With r2SCAN meta-GGA, we obtain for orthorhombic YbAcON (Pca2₁) an electron effective mass along c of 0.84 m0, a me* along a of 1.1 m0 and a b-axis electron effective mass of 1.5 m0.

Calculations on monoclinic LiCa₂PuTe₄ (P2/m) with r2SCAN+rVV10 yield an effective mass of electrons in the [101] direction of 3.2 m0.

Calculations on C6H6N2O2 (P21/c) with r2SCAN+rVV10 yield an electron effective mass m* parallel to the reciprocal axis a* of 0.61 m0, an electron effective mass along c of 3.6 m0 and a b-axis electron effective mass of 11 m0.

Calculations on Rb2Ag2GeSe4 (Fddd) with r2SCAN+rVV10 yield an electron effective mass along c of 0.22 m0, a b-axis electron effective mass of 0.26 m0 and a me* along a of 0.35 m0.

Calculations on rhombohedral NaInCl₃ (R3) with r2SCAN+rVV10 yield an ab-plane effective electron mass of 2.2 m0 and an electron effective mass along c of 1.8 m0.

Calculations on orthorhombic Zn₄Ta₂O₉ (Pbcn) with r2SCAN meta-GGA yield a b-axis electron effective mass of 0.51 m0, a me* along a of 0.52 m0 and an electron effective mass along c of 0.92 m0.

With r2SCAN+rVV10, we obtain for triclinic C₃₀H₃₈O₆ (P1̄) a b-axis electron effective mass of 0.67 m0.

With r2SCAN+U, we obtain for NbVO4 (C2221) a b-axis electron effective mass of 0.53 m0, a me* along a of 0.56 m0 and an electron effective mass along c of 34 m0.

With r2SCAN+rVV10, we obtain for CaS2O6 (R3) an ab-plane effective electron mass of 0.70 m0 and an electron effective mass along c of 5.2 m0.

With r2SCAN+U, we obtain for tetragonal PaWO₄ (I4̄m2) an ab-plane effective electron mass of 33 m0.

With r2SCAN+rVV10, we obtain for monoclinic Cs₂BaNpSe₄ (P2/m) a b-axis electron effective mass of 4.8 m0, an electron effective mass me* at 9° from a of 6.5 m0 and an electron mass 9° off the ab-plane normal of 19 m0.

With r2SCAN meta-GGA, we obtain for monoclinic Gd₅As₂O₁₀Br (C2/m) a b-axis electron effective mass of 1.6 m0, an electron mass 15° off the ab-plane normal of 1.9 m0 and an electron effective mass me* at 15° from a of 7.9 m0.

Calculations on Gd3WO6(BO3) (P63) with r2SCAN meta-GGA yield an ab-plane effective electron mass of 4.4 m0 and an electron effective mass along c of 1.9 m0.

Calculations on Sr3Sc2O5Te (P4/mmm) with r2SCAN meta-GGA yield an ab-plane effective electron mass of 0.70 m0 and an electron effective mass along c of 0.33 m0.

Calculations on monoclinic TlCo₂O₄ (P2/m) with r2SCAN+U yield a me* at 22° from [101̄] of 0.92 m0, a b-axis electron effective mass of 1.1 m0 and a me* at 3° from [101] of 2.3 m0.

With r2SCAN+U, we obtain for triclinic V₆O₇F₅ (P1) a me* at 15° from [11̄0] of 0.86 m0, an electron effective mass me* at 24° from a of 4.5 m0 and an electron effective mass at 4° from the c axis of 22 m0.

Calculations on monoclinic ordered Mg₁.₅Zn₁.₅As₂ (Cm) with r2SCAN meta-GGA yield an electron effective mass at 11° from the c axis of 0.13 m0 and an effective electron mass m*e (⊥ to that direction) of 0.17 m0.

With r2SCAN+rVV10, we obtain for rhombohedral ordered Zr₀.₇₅Ti₀.₂₅S₂ (R3̄m) an ab-plane effective electron mass of 0.58 m0 and an electron effective mass along c of 1.6 m0.

With r2SCAN meta-GGA, we obtain for Y(CH3ON)2(HCO2)3 (C2) a b-axis electron effective mass of 3.4 m0, an electron effective mass at 4° from the c axis of 18 m0 and an electron effective mass at 4° from the normal to the bc plane of 26 m0.

With r2SCAN meta-GGA, we obtain for layered perovskite Pr₂Ti₂O₇ a me* along a of 1.2 m0 and a b-axis electron effective mass of 2.2 m0.

Calculations on gibbsite (Al(OH)₃) with r2SCAN+rVV10 yield an electron effective mass at 16° from the normal to the bc plane of 0.49 m0 and an effective electron mass m*e (⊥ to that direction) of 0.47 m0.

With r2SCAN+U+rVV10, we obtain for tetragonal Ba₂FeO₃Br (P4/nmm) an ab-plane effective electron mass of 26 m0.

Calculations on tetragonal BiThNTe₂ (P4/nmm) with r2SCAN+rVV10 yield an ab-plane effective electron mass of 0.12 m0 and an electron effective mass along c of 13 m0.

With r2SCAN+U, we obtain for triclinic Mn₃Fe₂Nb(PO₄)₆ (P1) a me* at 18° from [110] of 0.89 m0 and a me* at 19° from [11̄0] of 0.95 m0.

Calculations on KPuSe2 (R-3m) with r2SCAN+rVV10 yield an ab-plane effective electron mass of 7.2 m0.

With r2SCAN meta-GGA, we obtain for triclinic Y₂Cu(SO₄)₂(TeO₃)₂ (P1̄) an electron effective mass at 16° from the normal to the bc plane of 38 m0.

With r2SCAN meta-GGA, we obtain for rhombohedral Na₄MgNp₃N₈ (R3̄m) an ab-plane effective electron mass of 2.6 m0 and an electron effective mass along c of 40 m0.

With r2SCAN meta-GGA, we obtain for trigonal ordered Ge₀.₁₂₅Si₀.₈₇₅O₂ (P3₁21) an ab-plane effective electron mass of 0.58 m0 and an electron effective mass along c of 0.57 m0.

Calculations on trigonal SrGaAtO₆ (P3̄1c) with r2SCAN meta-GGA yield an ab-plane effective electron mass of 0.60 m0 and an electron effective mass along c of 1.1 m0.

With r2SCAN meta-GGA, we obtain for AgV2AsO8 (P-3m1) an ab-plane effective electron mass of 1.3 m0.

Calculations on SrPd2F6 (C2/m) with r2SCAN+rVV10 yield a b-axis electron effective mass of 0.31 m0, an electron mass 2° off the ab-plane normal of 3.4 m0 and an electron effective mass me* at 2° from a of 5.8 m0.

With r2SCAN meta-GGA, we obtain for tetragonal Ga₂PoS₄ (I4/m) an ab-plane effective electron mass of 0.40 m0 and an electron effective mass along c of 0.56 m0.